a single Ag adatom on Os(0001) by r2SCAN+rVV10 => nearest-neighbour distance to Os at the saddle point for the most facile hop 2.68 Å, adatom z coordinate at the saddle point of the easiest hop, with the clean surface's topmost atom at z = 0 2.27 Å, atoms-in-molecules (AIM) charge at the saddle point of the minimum-barrier hop 0.14 e, abs(μ_spin) on the adatom (Hirshfeld, easiest-hop saddle) 0.00 μB